Simulation summary

At the r2SCAN+rVV10 level, the reaction O-H* + APTES → O-Si(OEt)2(C3H8N)* + EtOH (APTES = (3-aminopropyl)triethoxysilane) on a-SiO2 with an OH site density of 4.1 sites/nm² (supercell area of 1.45 nm²) (remark: one patch of a glass that a learned potential made; the slab has a lower form) shows a Bader charge of the reacting H atom at the transition state of 0.64 e and a Bader charge of the reacting Si atom at the transition state of 3.17 e. According to scalar-relativistic r2SCAN, an isolated pair of neutral C and In atoms (lowest electronic state found, positive if the In end is positive) has a dipole moment (1.6 Å apart) of 2.73 D, a dipole moment (1.8 Å apart) of 1.34 D and a dipole moment (2 Å apart) of 1.87 D. At the HSE06 on r2SCAN geometries level, an O atom (neighbours Ga at 1.85 Å (which has 4 O), Ga at 1.86 Å (4 O), Ga at 1.99 Å (4 O); 3.24 Å from the defect) at an O vacancy holding two H (charge +1; as one H on metal and a hydroxyl; the missing O was bonded to 3 Ga; nearest metals Ga at 1.9 Å, Ga at 1.9 Å, Ga at 2.5 Å, Ga at 3.3 Å and Ga at 3.5 Å) in amorphous Ga2O3 (remark: a learned potential made the glass; this form is never the stable one in HSE06) shows a net s spin on the atom (in its PAW sphere) of 0.017 electrons and a net p spin on the atom (in its PAW sphere) of 0.058 electrons. At the r2SCAN+rVV10 level, the reaction C4H10O3P* + H2O → BuPO3H2 + OH* at a full inhibitor layer of butylphosphonic acid (bound by BuPO3H2 + OH* → PC4H10O3* + H2O; 5.4 per nm²) on a-Al2O3 with an OH site density of 7.2 sites/nm² (supercell area of 1.11 nm²) (remark: this method missed its lab check on layers' densities and losses; one patch of a glass that a learned potential made; other bonds change too; the reference surface relaxed to a lower form; the slab has a lower form) shows a reaction energy (from the separated reactants to the separated products) of 1.42 eV. According to r2SCAN+rVV10, polar orthorhombic (Pca21) Hf0.5Zr0.5O2 with Ca on 3.12% of the cation sites and compensating vacancies on 1.56% of the O sites ((001)-oriented film at +3% biaxial strain, single Zr16Hf15CaO63 special quasirandom structure) (remark: not checked against measurements) has a mean static permittivity (at fixed strain) of 27.3, a static permittivity normal to the film (at fixed strain) of 28.7, a mean optical permittivity of 4.81, a static permittivity along the long axis a (at fixed strain) of 21.5, a static permittivity along b (at fixed strain) of 31.6 and a static permittivity along the polar axis c (at fixed strain) of 28.7. At the RPBE level, Ag at the Σ5 (001) twist boundary in body-centred cubic Mo (one segregated atom for every 0.99 nm² of boundary) (remark: only its sign in r2SCAN was checked against measurements) shows a Rice-Wang change in the work of separation per solute atom (negative if embrittling) (solute left where the cleavage finds it) of -1.69 eV. At the RPBE//rev-vdW-DF2 level, cyclo-[CH(CH2CH3)CH2CH2CH2CH2] on Al-terminated RuAl(100) (remark: the same calculation in rev-vdW-DF2 missed its lab check) shows an adsorption energy (negative if bound) of 0.22 eV and a formation energy (against CH4(g) and H2(g)) of 5.89 eV. According to r2SCAN-D4/SMD//B3LYP-D4, the aqueous oxidation of the In-As bond of InCl2(H2O)-AsH2 (a cluster model of InAs) by Br2 (3 further explicit waters, etchant at 1 mol/L, one-step oxidation) (remark: this method missed its lab check; no saddle was found, so a constrained structure stands in for it; in ωB97M-V/SMD it lies below a neighboring minimum, so is no barrier from that side; includes the metal's uptake of water; the metal may hold too few waters) has a Gibbs energy of the transition state relative to the separated reactants (In-Br forms, As-Br forms, In-As breaks and Br-Br breaks, 25 °C) of 13.0 kJ/mol. According to transition-state theory on r2SCAN+rVV10, the reaction Ge2H6 → GeH2* + H* + GeH3* (in which further bonds part too) on clean (100) surface of Si0.5Ge0.5 with p(2×2) ordering of buckled dimers (1.22 nm² slab cell, gas phase at 10 Pa) (remark: this method missed its lab check on sticking probabilities; a lower path may exist; one random arrangement of the alloy; other bonds change too; with estimated vibrations) has a log10 of the net rate per site in s⁻¹, ignoring competing reactions (150 °C) of -0.4, a log10 of the net rate per site in s⁻¹, ignoring competing reactions (250 °C) of -0.4, a log10 of the net rate per site in s⁻¹, ignoring competing reactions (350 °C) of -0.4 and a log10 of the net rate per site in s⁻¹, ignoring competing reactions (450 °C) of -0.4. At the r2SCAN meta-GGA level, (Mg, Si)-codoped w-GaN with Mg on 8.33% and Si on 8.33% of cation sites (unstressed single-domain crystal, disorder represented by a single Ga40Mg4Si4N48 quasirandom cell) (remark: the same calculation in r2SCAN+rVV10 missed its lab check) shows a piezoelectric constant d33 of 2.7 pm/V, a piezoelectric constant d31 of -1.4 pm/V, a piezoelectric constant d15 of -3.0 pm/V and a piezoelectric constant d33,f of a clamped film (along c) of 1.96 pm/V. At the r2SCAN+rVV10 level, the reaction GeH3* + H* → GeH2* + H2(g) (elimination from an adsorbed fragment; the group's H leaves with the other site's H) at two neighbouring atoms of a step's edge (Si-GeH3 and Si-H) on otherwise H-passivated Si(001)-2×1 surface with non-rebonded SB steps (surface supercell of 4.73 nm²) (remark: not checked against measurements) shows an activation barrier of 2.29 eV and a reverse barrier (from an intermediate) of 0.19 eV. At the ωB97M-V//ωB97X-D3(BJ) level, the prereactive complex in the gas-phase abstraction reaction of WOCl4 with SiCl3 forming WOCl3 and SiCl4 (total electron spin 1/2) (remark: not checked against measurements; strong spin-orbit coupling is left out) shows an enthalpy at 298 K relative to the separated reactants of -23.9 kJ/mol. According to r2SCAN meta-GGA, the B interstitial at the Σ5 (210)[001] symmetric tilt GB of CsCl-structured NiAl (1.36 at/nm² of solute) has a shortest B-Ni distance of 2.06 Å, a shortest B-Al distance of 2.17 Å, a Bader charge of the B solute of -1.31 e and an expansion normal to the boundary, relative to the clean one of 0.06 Å. According to DFT (PBEsol), the Al vacancy on the Al-terminated (112) surface of I4/mmm Al4Ca (bulk-truncated surface, most stable termination) (remark: the same calculation in r2SCAN missed its lab check on pure metals' adatoms; a lower path may exist) has a migration barrier (across [-110]) of 1.00 eV and an activation energy of diffusion, formation plus migration (across [-110], stoichiometric crystal at 300 °C) of 1.79 eV. At the DFT-LDA level, oxygen-deficient, aluminum-doped HfO2 in the polar Pca21 structure (compensating vacancies on 3.12% of O sites, dopants on 12.5% of cation sites and filling adjacent cation layers one by one along the c axis) (cell and ions relaxed to zero stress, Hf28Al4O62 cell, single-domain state, 1 along the long axis, 3 along P measured from the fluorite phase) (remark: not checked against measurements) shows an elastic constant C44 of 68 GPa, an elastic constant C55 of 56 GPa and an elastic constant C66 of 111 GPa. According to r2SCAN-D4//ωB97X-D3(BJ), the DEA reaction of an isolated Te(SH) molecule yielding Te⁻ and neutral SH (remark: not checked against measurements) has a thermochemical threshold energy at 0 K of 0.43 eV.